First-principles data

Calculations on Ta2NbVC4 (P-6m2, #187) (1 + 1 superlattice) with DFT (PBE) yield a mean atomic volume of 11.1 A^3/atom. Calculations on HfSn3Se4S4 (Cm, #8) (2 + 2 superlattice) with PBE+D3(BJ) yield a density of 5.641 g/cm3, an average nearest-neighbor distance of 2.608 Å, an a-axis lattice constant of 24.59 Å, a b lattice parameter of 3.721 Å, a unit cell dimension c of 6.516 Å and a conventional-cell β of 104.9 degrees. Calculations on TaNbSi2C4 (P3m1) (1 + 1 superlattice) with revTPSS yield a calculated energy gap of 0.00 eV. Calculations on cubic LaTiO3 with DFT (PBEsol) yield a formation energy per atom of -3.33 eV/atom. Calculations on NaLiMgGeO4 (Cm, #8) (1 + 1 superlattice) with DFT (PBE) yield a calculated energy gap of 3.16 eV. Calculations on Hg2Zn2SeSTe2 (P3m1) (1 + 1 superlattice) with Stillinger-Weber (force field) yield a B_0 of 58 GPa. Calculations on a sheet of HfSe2 (two layers, turned 180°, Se over Hf) with PBE0@PBE (remark: doubtful) yield an ionisation energy of 6.29 eV. With r2SCAN meta-GGA, we obtain for an ultrathin sheet of NbS2 (two layers, turned 180°, S over S) an average DOS within approximately ±0.2 eV of the Fermi level of 0.840 states/eV per atom.